When ordered ScHf3As0.5P1.5 [#38] is calculated with PET-OMAD-S (machine-learned potential), the shear modulus (Hill average) is 62.08 GPa, the Young's modulus (Hill average) is 160.2 GPa, the Poisson's ratio (Hill average) is 0.291, the longitudinal speed of sound in a polycrystal is 4.537 km/s, the transverse speed of sound in a polycrystal is 2.465 km/s and the elastic Debye temperature is 312.4 K.

When Cu3AgCd2Si2Se4Te4 [#5] is calculated with GGA-PBEsol, the computed band gap is 0.15 eV.

When ordered Mg0.2Hg0.8Se0.4Te0.6 [#119] is calculated with GGA-PBEsol, the bulk modulus is 44 GPa.

When CaCu2AsSb [#156] is calculated with GGA-PBEsol, the density is 5.863 g/cm³, the mean distance to the nearest neighbour is 2.508 Å, the lattice constant a is 3.976 Å, the lattice constant c is 7.527 Å and the mean distance from the Cu site to its first shell of neighbours is 2.563 Å.